crystal & case & functional & remark & segregation energy from a substitutional site in bulk NiAl (negative if bound) [eV] \\
\hline
W substituting for Al at the coincidence interface of NiAl(110) with bcc Ta(110) & substituting on the most compressed Al site, one solute atom per 0.70 nm², matched at 2:3 surface cells, rotated by 0°, Ta strained by 0.1% and 0.1% & DFT (r2SCAN) & not checked against measurements; an idealized interface, with no sites tried inside the Ta & -0.09 \\